DFT results

AgAuSr(1 1 0) surface (No. 62), 7.9 Å film | SG4 (remark: doubtful: it includes the strain energy of another functional's geometry) | surface energy γ: 0.89 J m⁻²
Ni2CoWSi5(11-20) surface (No. 156), 5.6 Å film | MACE-MPA-0 (machine-learned potential) | surface energy γ: 1.42 J m⁻²
CuCaSb(11-20) surface (No. 194), 6.6 Å film | DFT (PBEsol) | surface energy γ: 1.02 J m⁻²
Au2Ca2PSb(11-20) surface (No. 156), 8.9 Å film | DFT (PBEsol) | surface energy γ: 0.73 J m⁻²
InNi2U2(1 0 0) surface (No. 127), 7.4 Å film | DFT (PBEsol) | surface energy γ: 1.78 J m⁻²
Ti2HfC2(11-20) surface (No. 166), 9.4 Å film | DFT (r2SCAN) | surface energy γ: 2.96 J m⁻²
NbWMo4 (Cmm2), (010) surface, 6.7 Å film | DFT (PBEsol) | surface energy γ: 3.18 J m⁻²
Ag2RuSc3(1 1 0) surface (No. 123), 4.6 Å film | PET-OMAD-S (machine-learned potential) | surface energy γ: 1.33 J m⁻²